With PBE, we obtain for TaSiC2 (space group P-4m2) a density of states within about 0.4 eV of the Fermi level of 0.511 states/eV per atom. With PBE+rVV10L, we obtain for a neutral boron interstitial defect in γ′-WCo3 (32-atom cell) a density of states within about 0.4 eV of the Fermi level of 0.779 states/eV per atom, a spin polarisation near the Fermi level of -7.18 %, a net spin moment of the cell of 3.691 μB and a largest spin moment on one atom of 0.260 μB. With LDA, we obtain for tungsten hemicarbide (space group Pbcn) a density of states within about 0.4 eV of the Fermi level of 0.472 states/eV per atom. With PBEsol, we obtain for InGa3N4 (space group Pm-3m) (remark: doubtful) a density of states within about 0.4 eV of the Fermi level of 0.070 states/eV per atom.